{"compound": "CuZn2GaTe4", "space_group": "I-42m, No. 121", "system": "biaxially strained by +0.8% in the (100) plane", "method": "DFT-PBEsol", "cell volume per atom [Å³ per atom]": 27}
{"compound": "ZnTiN2", "space_group": "P3m1", "method": "DFT-PBEsol", "cell volume per atom [Å³ per atom]": 10}
{"compound": "NbV4W", "space_group": "F-43m, No. 216", "method": "hybrid DFT (HSE06)", "cell volume per atom [Å³ per atom]": 14}
{"compound": "Mn2CoSn", "space_group": "F-43m, No. 216", "system": "biaxially strained by +1% in the (111) plane", "method": "DFT (r2SCAN)", "cell volume per atom [Å³ per atom]": 15}
{"compound": "WGe2", "space_group": "I4/mmm", "method": "DFT-PBEsol", "cell volume per atom [Å³ per atom]": 15}
{"compound": "niobium indium carbide MAX phase", "space_group": "P6_3/mmc, No. 194", "method": "DFT (LDA)", "cell volume per atom [Å³ per atom]": 15}
{"compound": "NbAgCo4", "space_group": "F-43m, No. 216", "method": "hybrid DFT (HSE06)", "remark": "doubtful", "cell volume per atom [Å³ per atom]": 14}
{"compound": "GaB3Sb4", "space_group": "Pmm2, No. 25", "method": "SevenNet-l3i5 (machine-learned potential)", "cell volume per atom [Å³ per atom]": 21}
{"compound": "calcium peroxide", "space_group": "Cmcm, No. 63", "method": "DFT-PBEsol", "cell volume per atom [Å³ per atom]": 14}
{"compound": "Ta2NbMo2Rh", "space_group": "I4/mmm, No. 139", "method": "r²SCAN+SOC", "cell volume per atom [Å³ per atom]": 16}
{"compound": "NaLiCdO2", "space_group": "C2/m, No. 12", "method": "DFT-PBEsol", "cell volume per atom [Å³ per atom]": 13}
{"compound": "Li4Sr3SnPbN6", "space_group": "Cm, No. 8", "method": "MACE-MPA-0 (machine-learned potential)", "cell volume per atom [Å³ per atom]": 15}
{"compound": "W3B2", "space_group": "P4/mbm, No. 127", "method": "DFT (r2SCAN)", "cell volume per atom [Å³ per atom]": 11}
{"compound": "Au4In7Pd", "space_group": "P-43m", "method": "MS-PBEl", "cell volume per atom [Å³ per atom]": 23}
{"compound": "NaLiGeF6", "space_group": "P312, No. 149", "method": "DFT-PBEsol", "cell volume per atom [Å³ per atom]": 12}
{"compound": "K2Mg2Si2O7", "space_group": "P-31m, No. 162", "method": "B1WC", "cell volume per atom [Å³ per atom]": 11}